Simulation summary

low-density non-crystalline InGaZnO<sub>4</sub> (mass density 4.75 g/cm³), O atom (bonded to 2 In and 1 Ga; 3.25 Å from the defect) at an O vacancy (charge 0; the missing O was bonded to 1 In and 2 Zn; nearest metals In at 2.0 Å, Zn at 2.2 Å, Zn at 2.6 Å, Ga at 3.1 Å and Ga at 3.3 Å) | DFT (r2SCAN) (remark: such values missed their lab check; a learned potential made the glass; includes a lasting rearrangement of the glass; the sign means little, as η is near 1) | nuclear quadrupole coupling constant C_Q of ¹⁷O 3.64 MHz | η (EFG) 0.90
gaseous MoOCl4, name: tetrachlorooxomolybdenum | ωB97M-V without VV10//ωB97X-D3(BJ) | magnitude of the dipole moment 0.01 D